According to LAK, GaAl3Sb4 (Pmm2) (at 4 GPa) (remark: doubtful: the k-mesh, or the interpolation on it, may be too coarse) has a DOS near E_F (about ±0.2 eV) of 0.434 states/eV per atom.
According to PBE, V2H (C2/m) (+2% biaxial strain in the (001) plane) has a DOS near E_F (about ±0.2 eV) of 0.715 states/eV per atom, a mean carrier speed at the Fermi energy of 3.390 10⁵ m/s, an energy difference ΔE with respect to the unstrained lattice of 6.452 meV per atom and an average in-plane stress (σ_xx + σ_yy)/2 (tensile > 0) of 5.416 GPa.
At the PBEsol level, PdPt₅Ge₃ (Amm2, #38) (shear strain of +1.8% between the [100] and [001] directions) shows a DOS near E_F (about ±0.2 eV) of 0.213 states/eV per atom, an energy difference ΔE with respect to the unstrained lattice of 1.160 meV per atom and a stress in shear of 1.395 GPa.
At the PBE level, PdPtTe₂ (P3̄m1, #164) (pressurized to 4 GPa) shows a DOS near E_F (about ±0.2 eV) of 0.501 states/eV per atom.
At the PBE level, CoPtAl2 (Pmc21) shows a DOS near E_F (about ±0.2 eV) of 0.576 states/eV per atom.
According to PBEsol, hcp Y (P6₃/mmc, #194) (-0.75% [112̄0] uniaxial strain) has a DOS near E_F (about ±0.2 eV) of 1.955 states/eV per atom, a mean carrier speed at the Fermi energy of 2.566 10⁵ m/s, an energy difference ΔE with respect to the unstrained lattice of 0.431 meV per atom and a uniaxial normal stress (compression negative) of -0.489 GPa.
According to PBE, BiRuO₃ (R3c, #161) (+1.5% biaxial strain parallel to (0001), zero out-of-plane strain) has a DOS near E_F (about ±0.2 eV) of 0.730 states/eV per atom, an energy difference ΔE with respect to the unstrained lattice of 6.987 meV per atom and an average in-plane stress (σ_xx + σ_yy)/2 (tensile > 0) of 6.236 GPa.
According to optB86b-vdW, RuCoVSi₆ (P3m1, #156) has a DOS near E_F (about ±0.2 eV) of 0.518 states/eV per atom.
According to PBE, TiNbCo₄Al₂ (P4̄m2, #115) (biaxial ε_∥ = -1%, (001) plane) (remark: doubtful: the average over energy may be far from the value at the Fermi level itself, and can even change the other way) has a DOS near E_F (about ±0.2 eV) of 0.901 states/eV per atom.
At the r2SCAN level, Ag₃Sn₄ (I4/mmm, #139) shows a DOS near E_F (about ±0.2 eV) of 0.384 states/eV per atom.
According to r²SCAN+D4, AuSbSSe (R3m, #160) has a DOS near E_F (about ±0.2 eV) of 0.676 states/eV per atom and a mean carrier speed at the Fermi energy of 4.229 10⁵ m/s.
According to r2SCAN, Nb2Se3 (P21/m) has a DOS near E_F (about ±0.2 eV) of 0.465 states/eV per atom.
According to LDA, RuNiCu₂ (Cm, #8) (biaxial ε_∥ = +2%, (100) plane) has a DOS near E_F (about ±0.2 eV) of 1.315 states/eV per atom, a mean carrier speed at the Fermi energy of 1.937 10⁵ m/s, a spin polarization P close to the Fermi level of -3.60 % and a largest atomic spin magnetic moment of 0.056 μ_B.
At the LDA level, a 2D slab of MoReS₄ (under an in-plane biaxial strain of +6%) shows a DOS near E_F (about ±0.2 eV) of 0.629 states/eV per atom.
At the LDA level, FeWS₃Se (P3m1, #156) (pressurized to 1 GPa) shows a DOS near E_F (about ±0.2 eV) of 0.537 states/eV per atom, a spin polarization P close to the Fermi level of -39.20 % and a largest atomic spin magnetic moment of 1.432 μ_B.
According to optB88-vdW, TiTaGe2Si2 (C2) (remark: doubtful: the cell isn't fully relaxed) has a DOS near E_F (about ±0.2 eV) of 0.344 states/eV per atom.
At the PBE level, B2 CuZr (uniaxial ε_[110] = +1.6%, ε_⊥ = 0) shows a DOS near E_F (about ±0.2 eV) of 1.279 states/eV per atom, a mean carrier speed at the Fermi energy of 2.981 10⁵ m/s, a spin polarization P close to the Fermi level of -8.81 %, a largest atomic spin magnetic moment of 0.179 μ_B, an energy difference ΔE with respect to the unstrained lattice of 2.029 meV per atom and a uniaxial normal stress (compression negative) of 2.544 GPa.
At the LAK level, Pb₄C₃Ge (P3m1, #156) shows a DOS near E_F (about ±0.2 eV) of 0.302 states/eV per atom.
According to r²SCAN+rVV10, Pt₃SSe₅ (R3, #146) (biaxial ε_∥ = +3%, (0001) plane) (remark: doubtful) has a DOS near E_F (about ±0.2 eV) of 0.183 states/eV per atom.
At the PBE level, WN (P6₃mc, #186) (biaxial ε_∥ = -1.2%, (101̄0) plane) shows a DOS near E_F (about ±0.2 eV) of 0.649 states/eV per atom and a mean carrier speed at the Fermi energy of 4.034 10⁵ m/s.
According to LDA, InAlNSb (R3m, #160) (biaxial ε_∥ = +1%, (0001) plane) has a DOS near E_F (about ±0.2 eV) of 0.246 states/eV per atom and an average in-plane stress (σ_xx + σ_yy)/2 (tensile > 0) of 1.218 GPa.
At the r2SCAN level, NbWTaSi₆ (I4mm, #107) shows a DOS near E_F (about ±0.2 eV) of 0.214 states/eV per atom.
At the PBE level, hexagonal NbB₂ shows a DOS near E_F (about ±0.2 eV) of 0.341 states/eV per atom, a mean carrier speed at the Fermi energy of 8.150 10⁵ m/s, a direction-averaged ω_p of 8.381 eV, a Drude plasma frequency for light polarized in the basal plane of 8.296 eV, a ħω_p,c of 8.546 eV and a ρ_0λ averaged over transport directions of 6.079 10⁻¹⁶ Ω m².
At the WC+SOC level, a sheet of TaS2 (+2.4% biaxial strain in its plane) shows a DOS near E_F (about ±0.2 eV) of 0.734 states/eV per atom.